Computed values

DFT-r2SCAN run on γ-Cu3Sn (Fm-3m) finished: 3d orbital population per Cu atom (occupied states) = 9.8, normalized first moment of the occupied Cu 3d projected density of states about EF = -3.54 eV, 5s orbital population per Sn atom (occupied states) = 1.5, normalized first moment of the occupied Sn 5s projected density of states about EF = -8.57 eV, 5p orbital population per Sn atom (occupied states) = 3.5, normalized first moment of the occupied Sn 5p projected density of states about EF = -4.23 eV
r2SCAN+U run on F6 K2 Mo1 (#164) finished: 3p orbital population per K atom (occupied states) = 6.0, occupied K 3p band center relative to the valence band maximum = -12.05 eV, 4d orbital population per Mo atom (occupied states) = 3.4, occupied Mo 4d band center relative to the valence band maximum = -3.97 eV, 2p orbital population per F atom (occupied states) = 5.6, occupied F 2p band center relative to the valence band maximum = -4.17 eV
r2SCAN+rVV10 run on SnBi2Se (P21/m) finished: 5s orbital population per Sn atom (occupied states) = 1.8, normalized first moment of the occupied Sn 5s projected density of states about EF = -6.55 eV, 5p orbital population per Sn atom (occupied states) = 1.8, 6s orbital population per Bi atom (occupied states) = 1.9, normalized first moment of the occupied Bi 6s projected density of states about EF = -10.95 eV, 6p orbital population per Bi atom (occupied states) = 3.1
r2SCAN+rVV10 run on C13H19NO7 (#4) finished: 2p orbital population per N atom (occupied states) = 3.0, occupied N 2p band center relative to the valence band maximum = -5.97 eV
r2SCAN+rVV10 run on Pb2 Te6 Tl3 U1 (#12) finished: 6s orbital population per Tl atom (occupied states) = 1.9, occupied Tl 6s band center relative to the valence band maximum = -4.59 eV, 6p orbital population per Tl atom (occupied states) = 1.1, 6s orbital population per Pb atom (occupied states) = 1.9, occupied Pb 6s band center relative to the valence band maximum = -7.26 eV, 6p orbital population per Pb atom (occupied states) = 1.8
r2SCAN+rVV10 run on Bi1 Ta1 Ti1 (#129) finished: 3d orbital population per Ti atom (occupied states) = 2.8, normalized first moment of the occupied Ti 3d projected density of states about EF = -1.35 eV, 5d orbital population per Ta atom (occupied states) = 4.1, normalized first moment of the occupied Ta 5d projected density of states about EF = -1.62 eV, 6s orbital population per Bi atom (occupied states) = 1.8, normalized first moment of the occupied Bi 6s projected density of states about EF = -10.79 eV
DFT-r2SCAN run on Mn2VGa (Fm-3m) finished: 3d orbital population per Mn atom (occupied states) = 5.7, normalized first moment of the occupied Mn 3d projected density of states about EF = -2.77 eV, 3d orbital population per V atom (occupied states) = 3.9, normalized first moment of the occupied V 3d projected density of states about EF = -2.03 eV, 4s orbital population per Ga atom (occupied states) = 1.3, normalized first moment of the occupied Ga 4s projected density of states about EF = -7.58 eV
r2SCAN+rVV10 run on C10H12F6NO2P (#2) finished: 2p orbital population per C atom (occupied states) = 2.8, occupied C 2p band center relative to the valence band maximum = -5.38 eV, 1s orbital population per H atom (occupied states) = 0.6, occupied H 1s band center relative to the valence band maximum = -6.33 eV, 3p orbital population per P atom (occupied states) = 0.8, occupied P 3p band center relative to the valence band maximum = -8.41 eV
r2SCAN+rVV10 run on Bi1 Ca1 La1 O1 (#129) finished: 5d orbital population per La atom (occupied states) = 1.6, normalized first moment of the occupied La 5d projected density of states about EF = -3.11 eV, 4f orbital population per La atom (occupied states) = 0.2, normalized first moment of the occupied La 4f projected density of states about EF = -2.80 eV, 6s orbital population per Bi atom (occupied states) = 1.7, normalized first moment of the occupied Bi 6s projected density of states about EF = -9.83 eV
DFT-r2SCAN run on N2 Np1 Sb1 U1 (#107) finished: 6d orbital population per U atom (occupied states) = 2.0, normalized first moment of the occupied U 6d projected density of states about EF = -4.05 eV, 5f orbital population per U atom (occupied states) = 2.7, normalized first moment of the occupied U 5f projected density of states about EF = -1.61 eV, 6d orbital population per Np atom (occupied states) = 1.9, normalized first moment of the occupied Np 6d projected density of states about EF = -3.79 eV
r2SCAN+rVV10 run on S3 Tl3 Yb1 (#11) finished: 6s orbital population per Tl atom (occupied states) = 1.7, occupied Tl 6s band center relative to the valence band maximum = -4.15 eV, 6p orbital population per Tl atom (occupied states) = 1.0, 5d orbital population per Yb atom (occupied states) = 2.0, 4f orbital population per Yb atom (occupied states) = 13.3, occupied Yb 4f band center relative to the valence band maximum = -1.59 eV
DFT-r2SCAN run on Mn1 Si1 Ta4 (#124) finished: 5d orbital population per Ta atom (occupied states) = 4.0, normalized first moment of the occupied Ta 5d projected density of states about EF = -2.17 eV, 3d orbital population per Mn atom (occupied states) = 5.7, normalized first moment of the occupied Mn 3d projected density of states about EF = -2.25 eV, 3p orbital population per Si atom (occupied states) = 3.0, normalized first moment of the occupied Si 3p projected density of states about EF = -4.17 eV
r2SCAN+rVV10 run on Cl6 K1 Pa1 Tl1 (#163) finished: 3p orbital population per K atom (occupied states) = 6.0, occupied K 3p band center relative to the valence band maximum = -13.99 eV, 6s orbital population per Tl atom (occupied states) = 2.0, occupied Tl 6s band center relative to the valence band maximum = -5.07 eV, 6p orbital population per Tl atom (occupied states) = 0.6, 6d orbital population per Pa atom (occupied states) = 2.1
DFT-r2SCAN run on Bi1 La2 Rh4 Sn3 (#115) finished: 5s orbital population per Sn atom (occupied states) = 1.3, normalized first moment of the occupied Sn 5s projected density of states about EF = -7.93 eV, 5p orbital population per Sn atom (occupied states) = 2.6, normalized first moment of the occupied Sn 5p projected density of states about EF = -3.07 eV, 6s orbital population per Bi atom (occupied states) = 1.6, normalized first moment of the occupied Bi 6s projected density of states about EF = -11.69 eV
r2SCAN+rVV10 run on Ga2 I6 Na1 Tl3 (#12) finished: 5p orbital population per I atom (occupied states) = 5.3, occupied I 5p band center relative to the valence band maximum = -2.09 eV
DFT-r2SCAN run on Ruddlesden–Popper Na2La2Ti3O10 finished: 2p orbital population per O atom (occupied states) = 4.9, occupied O 2p band center relative to the valence band maximum = -1.98 eV